Calculated properties

When the reaction Hf(CH3O)(MeCp)2(CH3)(NH)* → Hf(CH3O)(MeCp)2(CH3)* + NH* on Hf/N-terminated HfN(100) is calculated with rev-vdW-DF2, the Hf-N distance in the transition state (breaking bond) is 3.54 Å, the magnitude of the transition state's imaginary frequency (rigid slab) is 45 cm-1, the net Bader charge on the adsorbate in the transition state is -1.54 e and the zero-point correction to the forward barrier is -0.04 eV.